Computed values

Within r²SCAN+rVV10, orthorhombic Ni4HfAs4 (space group Imm2) is found to have a calculated density of 9.11 g/cm³, an energy relative to competing phases of 45 meV atom⁻¹, a cohesive energy (E_coh) of 4.77 eV atom⁻¹ and a D(E_F) of 0.47 per eV per atom. Within HSE06 hybrid DFT, cubic technetium trioxide (TcO3) (space group Pm-3m) is found to have a calculated E_gap of 0.00 eV. Within r2SCAN meta-GGA, monoclinic MoSnBaO6 (space group C2/m) is found to have a formation enthalpy of -2.23 eV atom⁻¹. Within r2SCAN meta-GGA, C14 Laves phase Cu3Mg2Si is found to have a G of 73 GPa and a modulus of elasticity of 179 GPa. Within r2SCAN meta-GGA, hexagonal Mn4TiZr (space group P63mc) is found to have a maximum local magnetic moment of 3.16 Bohr magnetons, a volume magnetization μ_0M of 0.00 T and an absolute value of the spin polarization at E_F of 0.00 %. orthorhombic AlCa2F7 (space group Pnma) was studied in HSE06 hybrid DFT, where its calculated E_gap equals 9.60 eV. Within r²SCAN+U, orthorhombic CrMnBO4 (space group Pnma) is found to have a maximum local magnetic moment of 4.20 Bohr magnetons, a volume magnetization μ_0M of 0.00 T and an E(lowest non-FM order) − E(FM) of -24.4 meV per magnetic atom. orthorhombic CoFeP (space group Pnma) was studied in r2SCAN meta-GGA, where its calculated density equals 7.50 g/cm³, its energy relative to competing phases equals -30 meV atom⁻¹, its cohesive energy (E_coh) equals 4.69 eV atom⁻¹ and its D(E_F) equals 0.25 per eV per atom. tetragonal SnCs2I4Cl2 (space group I4/mmm) was studied in r2SCAN meta-GGA, where its formation enthalpy equals -1.30 eV atom⁻¹. monoclinic AlScPdTe5 (space group C2/m) was studied in r²SCAN+rVV10, where its calculated density equals 5.87 g/cm³, its energy relative to competing phases equals 43 meV atom⁻¹, its cohesive energy (E_coh) equals 3.82 eV atom⁻¹ and its D(E_F) equals 0.21 per eV per atom. Within r²SCAN+U+rVV10, K2MnBr4Cl2 (space group C2/m) is found to have a magnetization M of 0.00 μB per atom. Within r²SCAN+rVV10, monoclinic SnTeS4 (space group P2/c) is found to have a calculated density of 4.32 g/cm³, an energy relative to competing phases of 53 meV atom⁻¹ and a cohesive energy (E_coh) of 3.25 eV atom⁻¹. Within r2SCAN meta-GGA, YFe2B2 (space group I4/mmm) is found to have a B_0 of 140 GPa. Within r²SCAN+U, monoclinic FeAgF5 (space group C2/c) is found to have an energy of the lowest non-altermagnetic order relative to the lowest altermagnetic order of -28.9 meV per magnetic atom. Sr5P3 (space group R-3m) was studied in r2SCAN meta-GGA, where its calculated E_gap equals 0.00 eV. Bi2O(SeO3)Se (space group P21) was studied in r²SCAN+rVV10, where its magnetization M equals 0.00 μB per atom. Within r2SCAN meta-GGA, Ti9Co8Sn3C6 (space group P4/mmm) is found to have a G of 124 GPa and a modulus of elasticity of 307 GPa. monoclinic SnPO3Cl3 (space group C2/m) was studied in r2SCAN meta-GGA, where its volume per atom equals 21.6 Å^3/atom. monoclinic Ge3SiTe5 (space group P21/c) was studied in r2SCAN meta-GGA, where its volume per atom equals 32.4 Å^3/atom. Within r²SCAN+U, tetragonal MoMn2O6 (space group P42/mnm) is found to have a volume per atom of 10.7 Å^3/atom. monoclinic Y2Te2S (space group C2/c) was studied in r²SCAN+rVV10, where its calculated E_gap equals 0.99 eV. monoclinic Ru5Co2 (space group C2/m) was studied in r2SCAN meta-GGA, where its formation enthalpy equals 0.03 eV atom⁻¹. Within r²SCAN+rVV10, ZnAl4As4Se (space group R3m) is found to have a volume per atom of 22.7 Å^3/atom. monoclinic MnNH·NH3 (space group P21/c) was studied in HSE06 hybrid DFT, where its calculated direct gap E_g^dir equals 2.75 eV.